Computed values

Calculations on (LiCl)2(g) → 2 LiCl(g) with CCSD(T)//ωB97X-D3(BJ) (remark: not checked against measurements) yield a bond cleavage energy at 0 K of 2.17 eV.

With DFT-PBEsol, we obtain for the band of the O-H stretch of OH bonded to two Al (the higher in wavenumber of 2 such; 3 modes per cell) at the reacting site before the step O-H* + MoCl5 → O-MoCl4* + HCl on hydroxylated α-Al2O3(0001), with 15.3 bridging OH per nm² (1.4 nm² cell) (remark: such values missed their lab check in r2SCAN+rVV10) a harmonic band position averaged over modes with intensities as weights of 3757 1/cm.

Calculations on SiHN(C(CH$_{3}$)(NCH$_{3}$))(CH$_{3}$) adsorbed on a nickel/silicon-terminated NiSi(111) slab with rev-vdW-DF2 (remark: this method missed its lab check; the surface itself rearranges) yield a formation energy referenced to gas-phase CH$_{4}$, NH$_{3}$, SiH$_{4}$ and H$_{2}$ of 2.08 eV.

Calculations on the aqueous cleavage of the Si-O bond of SiF2-O in the ring SiF2O(SiH2O)4 (a cluster model of SiO2) by water (helped by H3PO4) (3 further explicit waters, etchant at 1 mol/L, associative path) with ωB97M-V/C-PCM//B3LYP-D4 (remark: this method missed its lab check) yield a free energy of the pre-reaction complex with respect to the isolated reactants at 25 °C of 33.3 kJ mol⁻¹, a ΔG‡(TS1) vs. separated reactants (Si–O formation + H transfer, 25 °C) of 68.3 kJ mol⁻¹, a free energy of intermediate 1 (adduct) at 25 °C with respect to the separated reactants of 60.7 kJ mol⁻¹, a ΔG of the second intermediate vs. separated reactants (adduct, 25 °C) of 48.1 kJ mol⁻¹, a TS3 free energy vs. free reactants (Si-O bond rupture, 25 °C) of 70.3 kJ mol⁻¹ and a Gibbs free energy change from the separated reactants to the product complex at 25 °C of 28.2 kJ mol⁻¹.